{"compound": "zircon-type lutetium orthovanadate", "method": "PBEsol+DMFT", "largest paramagnetic-state d-shell local moment at long times [μB]": 0.032, "largest instantaneous d-shell magnetic moment [μB]": 1.476}
{"compound": "famatinite-type In₀.₂₅Ga₀.₇₅N", "system": "Ga_In×, supercell size: 32 atoms, reference: pure elements", "method": "HSE06", "remark": "doubtful: it includes the strain energy of another functional's geometry", "defect formation energy [eV]": -1.22}
{"compound": "La₂NiPd₄Sb₃", "space_group": "P4̄m2, tetragonal", "system": "Ni_Sb× (5-fold site), 30-site supercell", "method": "HSE06", "N(E) within ~0.4 eV of EF [states/eV per atom]": 0.499}
{"compound": "Nb₈Pd", "space_group": "I4/mmm, tetragonal", "method": "BEEF-vdW", "N(E) within ~0.4 eV of EF [states/eV per atom]": 0.986}
{"compound": "Fr2Se3", "space_group": "Cmc21", "system": "(110) surface, 6.5 Å film", "method": "r²SCAN+D3(BJ)", "surface energy σ [J m⁻²]": 0.22}
{"compound": "La₃Sb₄Y", "space_group": "Cmmm, orthorhombic", "system": "V_La× (site 1 of 2), 32-site supercell", "method": "r²SCAN", "N(E) within ~0.4 eV of EF [states/eV per atom]": 0.434}
{"compound": "Al₇AsGaP₇", "space_group": "Cm, monoclinic", "method": "PET-OMAD-S (machine-learned potential)", "formation energy per atom [eV/atom]": -0.53}
{"compound": "Co₅Ge₂NiSi₄", "space_group": "Pmm2, orthorhombic", "system": "Fe_Ni, 1 out of 4", "method": "r²SCAN", "a [Å]": 3.940, "b lattice parameter [Å]": 3.939, "cell parameter along the c axis [Å]": 8.556, "average nearest-neighbor distance at the 13-coordinate dopant site [Å]": 2.563, "change in cell volume per atom [%]": -0.164}
{"compound": "CdGeO₄Zn", "space_group": "Cm, monoclinic", "system": "V_Cd× (5-fold site), 28-site supercell", "method": "DD-PBE0", "cell spin magnetic moment [μB]": 2, "maximum spin magnetic moment on a single atom [μB]": 0.553}
{"compound": "LiZn2GaO4", "space_group": "I-42m", "system": "Ag substituting for Zn, 1 in 8", "method": "optB88-vdW", "calculated largest gap near EF [eV]": 1.347, "calculated occupied-unoccupied gap [eV]": 0.000}
{"compound": "Co₂Ge (dicobalt germanide)", "system": "(100)-cut slab, ~7 Å thick, outermost Co replaced by Pt", "method": "LDA", "magnetic moment per atom [μ_B/atom]": 0.42}
{"compound": "(110) AlTi₂W surface", "space_group": "Fm3̄m, cubic", "system": "8.9 Å slab", "method": "HSE12", "work function φ [eV]": 4.74}
{"compound": "(001) BeLiN surface", "space_group": "P2₁/c, monoclinic", "system": "11.8 Å slab", "method": "r²SCAN", "surface energy σ [J m⁻²]": 2.65}
{"compound": "CoIn₅Yb", "space_group": "P4/mmm, tetragonal", "method": "LDA", "remark": "doubtful", "N(E) within ~0.4 eV of EF [states/eV per atom]": 0.496}
{"compound": "Au₄PbTi₁₁", "space_group": "I4₁/amd, tetragonal", "system": "far configuration", "method": "r²SCAN", "remark": "doubtful", "E_int of the pair (< 0 for attraction) [eV]": -0.245}
{"compound": "Mg₃Pb₅S₇Se", "space_group": "Cm, monoclinic", "system": "V_S× (site 5 of 7), supercell size: 48 atoms, reference: pure elements", "method": "PET-OMAD-S (machine-learned potential)", "defect formation energy [eV]": 3.13}